Calculated properties

HSE06 hybrid DFT run on ordered Zr0.25Hf0.75Se2 (R-3m) finished: calculated minimum direct band gap = 1.003 eV